## germanium in place of an tungsten atom in amorphous W₂N, site average
RPBE on r2SCAN geometries results
remark: not checked against measurements; a learned potential made the glass; sites were chosen for an easy hop of the host's atom
solute–vacancy binding energy for an adjacent W vacancy (positive = attraction): 0.29 eV

## Mo on W's site in amorphous W39Si23N38, mean over sites
RPBE on r2SCAN geometries results
remark: not checked against measurements; a learned potential made the glass; sites were chosen for an easy hop of the host's atom
solute–vacancy binding energy for an adjacent W vacancy (positive = attraction): -0.04 eV
energy barrier for hopping into an adjacent W vacancy: 1.14 eV
Q − Q_self for the vacancy hop, with W as the self-diffusing atom (barrier difference less binding): -0.11 eV

## copper in place of an tungsten atom in amorphous W₂N, site average
r2SCAN meta-GGA results
remark: not checked against measurements; a learned potential made the glass; sites were chosen for an easy hop of the host's atom
solute–vacancy binding energy for an adjacent W vacancy (positive = attraction): -0.15 eV

## Y on W's site in amorphous WN, mean over sites
PBEsol on r2SCAN geometries results
remark: not checked against measurements; a learned potential made the glass; sites were chosen for an easy hop of the host's atom
solute–vacancy binding energy for an adjacent W vacancy (positive = attraction): 0.24 eV

## Si on W's site in amorphous W4N, mean over sites
RPBE on r2SCAN geometries results
remark: not checked against measurements; a learned potential made the glass; sites were chosen for an easy hop of the host's atom
solute–vacancy binding energy for an adjacent W vacancy (positive = attraction): 0.09 eV
energy barrier for hopping into an adjacent W vacancy: 0.45 eV
Q − Q_self for the vacancy hop, with W as the self-diffusing atom (barrier difference less binding): -0.37 eV

## tantalum in place of an tungsten atom in amorphous W₄N, site average
PBEsol on r2SCAN geometries results
remark: not checked against measurements; a learned potential made the glass; only 2 sites gave a value; sites were chosen for an easy hop of the host's atom
solute–vacancy binding energy for an adjacent W vacancy (positive = attraction): 0.20 eV

## rhodium in place of an tungsten atom in amorphous Ta₄₀W₃₅Si₂₅, site average
PBEsol on r2SCAN geometries results
remark: not checked against measurements; a learned potential made the glass; only 2 sites gave a value; sites were chosen for an easy hop of the host's atom
solute–vacancy binding energy for an adjacent W vacancy (positive = attraction): 0.21 eV
energy barrier for hopping into an adjacent W vacancy: 1.20 eV
Q − Q_self for the vacancy hop, with W as the self-diffusing atom (barrier difference less binding): -0.50 eV

## sodium in place of an tungsten atom in amorphous WN, site average
PBEsol on r2SCAN geometries results
remark: not checked against measurements; a learned potential made the glass; only 2 sites gave a value; sites were chosen for an easy hop of the host's atom
solute–vacancy binding energy for an adjacent W vacancy (positive = attraction): -0.02 eV

## ruthenium in place of an tungsten atom in amorphous WN, site average
RPBE on r2SCAN geometries results
remark: not checked against measurements; a learned potential made the glass; some hops differ from the host atom's; sites were chosen for an easy hop of the host's atom
solute–vacancy binding energy for an adjacent W vacancy (positive = attraction): -0.19 eV
Q − Q_self for the vacancy hop, with W as the self-diffusing atom (barrier difference less binding): -0.24 eV

## beryllium in place of an tungsten atom in amorphous W₂N, site average
r2SCAN meta-GGA results
remark: not checked against measurements; a learned potential made the glass; sites were chosen for an easy hop of the host's atom
solute–vacancy binding energy for an adjacent W vacancy (positive = attraction): -0.14 eV
Q − Q_self for the vacancy hop, with W as the self-diffusing atom (barrier difference less binding): -0.74 eV

## rhodium in place of an tungsten atom in amorphous W₄N, site average
RPBE on r2SCAN geometries results
remark: not checked against measurements; a learned potential made the glass; some hops differ from the host atom's; sites were chosen for an easy hop of the host's atom
solute–vacancy binding energy for an adjacent W vacancy (positive = attraction): 0.10 eV
Q − Q_self for the vacancy hop, with W as the self-diffusing atom (barrier difference less binding): -0.23 eV

## Rh on W's site in amorphous W64B20N16, mean over sites
r2SCAN meta-GGA results
remark: not checked against measurements; a learned potential made the glass; sites were chosen for an easy hop of the host's atom
solute–vacancy binding energy for an adjacent W vacancy (positive = attraction): 0.12 eV
energy barrier for hopping into an adjacent W vacancy: 0.70 eV
Q − Q_self for the vacancy hop, with W as the self-diffusing atom (barrier difference less binding): -0.30 eV